{"formula": "AgSe₄Tl₂V", "sg": "No. 70", "xc": "r²SCAN+rVV10", "cell volume per atom [A^3/atom]": 27.5}
{"formula": "B₂Fe₅", "sg": "No. 65", "xc": "r2SCAN", "EFG V_zz (B) [×10²¹ V/m²]": 0.33, "B-site field-gradient asymmetry parameter": 0.65, "magnitude of C_Q(B) [MHz]": 0.320, "B NQR frequency ν_NQR (highest line) [MHz]": 0.171}
{"formula": "Ag₄Ca₂F₉", "sg": "No. 15", "xc": "r2SCAN", "calculated energy gap for the semiconducting spin direction [eV]": 2.34}
{"formula": "Y2SnS", "sg": "R-3m", "xc": "HSE06", "calculated SOC-corrected band gap [eV]": 0.00}
{"formula": "F₇FrTl₂", "sg": "No. 65", "xc": "HSE06", "calculated band-gap energy [eV]": 3.77}
{"formula": "AuPdTe₄", "sg": "No. 10", "xc": "r²SCAN+rVV10", "N(E_F) with SOC [per eV per atom]": 0.50}
{"formula": "FeRuIrGa", "sg": "F-43m", "xc": "r2SCAN", "electronic DOS at the Fermi energy [per eV per atom]": 0.36}
{"formula": "CoGeV", "sg": "No. 62", "xc": "r2SCAN", "G [GPa]": 97.4, "Young's modulus (Y) [GPa]": 244, "lateral contraction ratio ν": 0.25, "theoretical density [g/cc]": 7.79, "bulk modulus under hydrostatic loading [GPa]": 162, "elastic anisotropy (universal index)": 0.18}
{"formula": "CaRh₄Y", "sg": "No. 216", "xc": "r2SCAN", "unscreened Drude ħω_p [eV]": 4.58, "lowest plasmon energy ħω_pl [eV]": 9.86, "plasmonic figure of merit −ε′/ε″ at 633 nm": 0.86, "solar absorptance at zero transmittance [%]": 32, "daylight transmittance of a 10 nm film [%]": 24, "average interband ε₂ between 800 and 2500 nm": 53}
{"formula": "GePt₃", "sg": "No. 63", "xc": "r2SCAN", "(ρλ)_max (worst transport axis) [×10⁻¹⁶ Ω m²]": 22.0}
{"formula": "Y2Rh3PtSi4", "sg": "P-4m2", "xc": "r2SCAN", "width of the hyperbolic frequency range [eV]": 0.00, "average interband ε₂ between 800 and 2500 nm": 41}
{"formula": "F₂HgN₂", "sg": "No. 12", "xc": "r²SCAN+SOC", "spin-orbit-induced spin splitting in the valence band [meV]": 0.00, "valence-band linear Rashba/Dresselhaus spin-splitting coefficient [eV Å]": 0.00, "conduction-electron spin splitting [meV]": 0.00, "conduction-band spin-splitting coefficient α [eV Å]": 0.00}
{"formula": "Sc₂Sn", "sg": "No. 62", "xc": "r2SCAN", "calculated SOC-corrected band gap [eV]": 0.00}
{"formula": "CaCs₂O₁₂P₄", "sg": "No. 82", "xc": "r2SCAN", "electron DOS mass m_de [m_e]": 0.54, "effective DOS N_c (T = 300 K) [cm⁻³]": 9.9e+18, "energy separation to the next conduction band [eV]": 1.11, "effective hole mass [m_e]": 25, "density-of-states mass m_d* for holes [m_e]": 23, "valence band effective density of states N_v at 300 K [cm⁻³]": 2.8e+21}
{"formula": "CsVSbI6", "sg": "P312", "xc": "r²SCAN+U+rVV10 shifted to the HSE06 gap", "E_onset (direct absorption, α = 1/μm) [eV]": 2.96, "calculated energy difference ΔE (absorption onset minus band gap) [eV]": 0.07, "E_onset (direct absorption, α = 10/μm) [eV]": 3.05, "direct optical absorption coefficient α at λ = 589 nm [per μm]": 0.00, "theoretical maximum power conversion efficiency of a 0.5 μm thick solar cell from direct absorption [%]": 5.0}
{"formula": "Cs4HTeI", "sg": "I4mm", "xc": "r²SCAN+rVV10", "cell volume per atom [A^3/atom]": 45.9}